First-principles data

## monoclinic Au2B2Se3S [C2]
DFT-r2SCAN results
effective mass mn* for electrons 10° away from the a axis: 0.19 m_0
electron mass parallel to the b-axis: 0.22 m_0
electron m* at 10° relative to the a–b plane normal: 0.26 m_0

## NiSn3F9 [Cc]
r2SCAN+U results
me*[001]: 0.71 m_0
electron effective mass m* parallel to the reciprocal axis a*: 3.7 m_0
electron mass parallel to the b-axis: 6.3 m_0

## trigonal InCdBiCl6 [P-31c]
r2SCAN+rVV10 results
ab-plane effective electron mass: 1.1 m_0
me*[001]: 1.1 m_0

## orthorhombic ZnBi2Cs2S5 [Pnma]
r2SCAN+rVV10 results
me*[001]: 0.23 m_0
electron mass parallel to the b-axis: 0.78 m_0
a-axis electron effective mass: 48 m_0

## rhombohedral Ni2CaTeO6 [R3]
r2SCAN+U results
ab-plane effective electron mass: 0.47 m_0
me*[001]: 0.50 m_0

## Er3NiGaS7 [P63]
DFT-r2SCAN results
ab-plane effective electron mass: 6.8 m_0
me*[001]: 5.3 m_0

## CsBiVCl6 [P312]
r2SCAN+U+rVV10 results
ab-plane effective electron mass: 4.9 m_0
me*[001]: 5.9 m_0

## trigonal K3ScB2O6 [P-3m1]
DFT-r2SCAN results
ab-plane effective electron mass: 0.84 m_0
me*[001]: 0.48 m_0

## monoclinic ScCe2K3S6 [C2/m]
r2SCAN+rVV10 results
electron mass 8° off the [101] direction: 0.93 m_0
electron mass parallel to the b-axis: 0.95 m_0
electron mass 4° off the [10−1] direction: 1.1 m_0

## orthorhombic Pb4PoS3 [Amm2]
r2SCAN+rVV10 results
electron mass parallel to the b-axis: 0.15 m_0
me*[001]: 0.24 m_0
a-axis electron effective mass: 0.31 m_0

## orthorhombic ZrAmO3 [Pnma]
DFT-r2SCAN results
a-axis electron effective mass: 0.68 m_0
me*[001]: 0.84 m_0
electron mass parallel to the b-axis: 1.2 m_0

## monoclinic V2TlCs3Br9 [C2/m]
r2SCAN+U+rVV10 results
electron mass 17° off the [101] direction: 13 m_0

## hexagonal NiCsI3 [P63/mmc]
r2SCAN+U+rVV10 results
ab-plane effective electron mass: 3.4 m_0
me*[001]: 11 m_0

## orthorhombic Bi2SrBa2 [Cmc21]
r2SCAN+rVV10 results
a-axis electron effective mass: 0.20 m_0
me*[001]: 0.58 m_0
electron mass parallel to the b-axis: 0.71 m_0

## tetragonal NH4FeCl4 [I41/a]
r2SCAN+U+rVV10 results
ab-plane effective electron mass: 42 m_0
me*[001]: 32 m_0

## Ra3Sb2S8 [P-3m1]
r2SCAN+rVV10 results
ab-plane effective electron mass: 0.36 m_0
me*[001]: 1.2 m_0

## monoclinic AcLaK2O4 [P2/m]
DFT-r2SCAN results
electron mass 8° off the [101] direction: 0.53 m_0
electron mass parallel to the b-axis: 0.64 m_0
electron mass 8° off the [10−1] direction: 0.76 m_0

## tetragonal FeClF [P42/mmc]
r2SCAN+U results
ab-plane effective electron mass: 11 m_0
me*[001]: 14 m_0

## monoclinic VNp2Na2S6 [C2/m]
DFT-r2SCAN results
electron mass parallel to the b-axis: 6.4 m_0
a-axis electron effective mass: 7.6 m_0

## BaPr2Ti3O10 [Cmcm]
DFT-r2SCAN results
a-axis electron effective mass: 0.44 m_0
me*[001]: 0.50 m_0

## tetragonal ZnTlLiS2 [I-4m2]
DFT-r2SCAN results
ab-plane effective electron mass: 0.24 m_0
me*[001]: 0.82 m_0

## triclinic Bi4Ba8O17 [P1]
DFT-r2SCAN results
effective mass mn* for electrons 4° away from the a axis: 0.36 m_0
me* at 4° from b: 0.50 m_0

## monoclinic Pu2CrNa3Se6 [C2/m]
DFT-r2SCAN results
effective mass mn* for electrons 7° away from the a axis: 1.3 m_0
electron mass parallel to the b-axis: 3.0 m_0
electron m* at 7° relative to the a–b plane normal: 4.5 m_0

## C12H32CuLi2O18 [P1]
r2SCAN+rVV10 results
electron mass 4° off the [1−10] direction: 5.5 m_0
electron mass 13° off the [110] direction: 50 m_0